Calculated properties

clean Si(001)-(2×1) surface, band of the symmetric Si-H stretch of SiH2 bonded to Si (one mode per cell) at the reacting site after the step Si2H6(g) → Si2H5* + H* (at the two atoms of one dimer (bare Si and bare Si)), cell area 2.4 nm²; r2SCAN+rVV10 (remark: not checked against measurements; this method's intensities are noisy on Si and Ge, and weak ones by twofold or more; the product may have lower forms); infrared intensity (per cell, field normal to the surface) 3.6 km/mol
Cl_O defect in a-In-Ga-Zn-O with a cation ratio of In:Ga:Zn = 1:3:6, site average; r2SCAN meta-GGA (remark: a learned potential made the glass; not checked against measurements); reaction energy of filling the O vacancy (negative if favourable) (from ½Cl2, charge 0 when empty and +1 when filled, Fermi level at the conduction band minimum) -2.20 eV; reaction energy of filling the O vacancy (negative if favourable) (from ½Cl2, charge +2 when empty and +1 when filled, Fermi level at the conduction band minimum) -2.29 eV
thermal ALD of Ir on Ir(111) from IrCl3, then HI, then H2, doses: 10 Pa for 2 s then 100 Pa for 10 s then 100 Pa for 10 s, with 5 s purges; a mean-field microkinetic model on RPBE//rev-vdW-DF2 (worse than guessing on published processes) (remark: this model missed its lab check); lowest temperature of the ALD window (scanned from 50 to 400 °C) 200 °C; highest temperature of the ALD window (scanned from 50 to 400 °C) 225 °C
[Ga(C$_{3}$H$_{5}$NO$_{2}$S)(H$_{2}$O)$_{3}$]⁺(aq), octahedral, singlet, ligand bound by 1 amine N, 1 carboxyl O and 1 thiol S; ligand, in any protonation state: L-cysteinate; B3LYP-D4/C-PCM with no outer waters; highest harmonic wavenumber 3797 cm-1
gaseous AsFCl2, name: dichlorofluoroarsine; ωB97M-V without VV10//ωB97X-D3(BJ) (remark: not checked against measurements); mean static electronic polarizability 8.85 Å³
W$_{5}$Si$_{3}$ in I4/mcm, tetragonal, exchange of a host Si atom with a neighboring Si vacancy, diffusion step between symmetry-related 8h Si positions 3.33 Å apart, shift of -0.16, -0.16, -0.5 in fractions of a, b, c; PBEsol + a wind-force scattering model (remark: the same calculation in r2SCAN missed its lab check; its sign is often wrong in transition metals); electron-wind coefficient K, the wind's effective charge times the resistivity (negative if pushed along the electron flow) (current along the jump) 30 μΩ cm
zircon (ZrSiO$_{4}$), Gd at the Si position; r2SCAN with HSE06 band edges + a polaron self-interaction correction (remark: such peaks were too low in GaN; this method missed its lab check on levels); emission peak if radiative (electron capture at charge 0) 2.87 eV
amorphous In-Zn oxide (In:Zn = 2:1), O atom (bonded to 4 In; 3.76 Å from the defect) at interstitial H (charge -1; as H on metal; nearest metals Zn at 1.6 Å, Zn at 1.7 Å, In at 3.0 Å, Zn at 3.3 Å and In at 3.4 Å); r2SCAN meta-GGA (remark: such values missed their lab check; a learned potential made the glass; usually not the lowest form at this charge); quadrupole coupling C_Q of ¹⁷O -1.37 MHz; field-gradient asymmetry η 0.67
the gas-phase dissociative ionization e⁻ + ZnMe(StBu) → Zn(StBu) + CH3⁺ + 2 e⁻; PBE0-D3(BJ)//ωB97X-D3(BJ) (remark: not checked against measurements); thermochemical threshold energy at 0 K 12.99 eV
electron-impact dissociative attachment of CCl$_{2}$BrI gas forming CClBrI and Cl⁻; CCSD(T)//ωB97X-D3(BJ) (remark: not checked against measurements); thermochemical threshold energy at 0 K -0.67 eV
pristine Mo(110), MoCl5 adsorbed on a full inhibitor layer of trimethylamine (bound by NMe3 → C3H8N* + ½ H2; 3.3 per nm²), less one molecule per cell,, 1.54 nm² supercell; r2SCAN+rVV10 (remark: not checked against measurements); molecular adsorption energy (negative if bound) -5.85 eV
amorphous-phase InGaZnO$_{4}$, Zn atom (bonded to 5 O and 1 H; to 5 O without the defect; 1.84 Å from the defect) at an O vacancy holding two H (charge 0; as two H on metals; the missing O was bonded to 1 In and 2 Ga; nearest metals Ga at 2.0 Å, Ga at 2.0 Å, In at 2.4 Å, Zn at 2.9 Å and Zn at 3.0 Å); r2SCAN meta-GGA (remark: such values missed their lab check; a learned potential made the glass); quadrupole coupling C_Q of ⁶⁷Zn -15.2 MHz; field-gradient asymmetry η 0.28
SiHCl$_{2}$ on the Si-terminated tetragonal MoSi$_{2}$(112) surface at an initial O coverage of 12.1 atoms/nm², surface cell area 1.24 nm²; RPBE//rev-vdW-DF2 (remark: the same calculation in rev-vdW-DF2 missed its lab check on clean surfaces; the surface itself rearranges; the layer has a lower arrangement that the search missed; may include a further rebuilding of the surface); formation energy (against HCl(g), SiH4(g) and H2(g)) -0.83 eV
C in Fd-3m, Ga on C's site at the intrinsic stacking fault on (111), charge -1, relative to its site in the bulk; r2SCAN (VASP) (remark: not checked against measurements); site energy (0.3 Å from the fault's middle, in hexagonal stacking) -0.610 eV; site energy (1.8 Å from the fault's middle, in hexagonal stacking) -0.280 eV; site energy (2.3 Å from the fault's middle, in cubic stacking) -0.265 eV; site energy (3.9 Å from the fault's middle, in cubic stacking) 0.076 eV; site energy (10.1 Å from the fault's middle, in cubic stacking) 0.000 eV
gas-phase dissociation GaCl(NEtMe)⁻ → GaCl⁻ + NEtMe; ωB97M-V//ωB97X-D3(BJ) (remark: not checked against measurements); dissociation energy at 0 K 2.96 eV
methylated amorphous SiO2 (a model of SiOCH), with 2.8 Si-CH3 and 1.4 OH per nm², reaction [C8H17O3P]H* + Ru(EtCp)2 → [C8H17O3P]Ru(EtCp)* + EtCpH (Ru(EtCp)2 = bis(ethylcyclopentadienyl)ruthenium) at a full inhibitor layer of octylphosphonic acid (bound by OctPO3H2 + OH* → PC8H18O3* + H2O; 0.7 per nm²), 1.45 nm² cell, gas at 10 Pa; transition-state theory on optB88-vdW//r2SCAN+rVV10 (remark: not checked against measurements; one patch of a glass that a learned potential made; the separated products may be too high; the slab may have a lower form; with estimated vibrations); Arrhenius activation energy of desorption of the gaseous product (250 °C) 1.78 eV; log10 of the rate constant of desorption of the gaseous product in s⁻¹ (250 °C) 2.1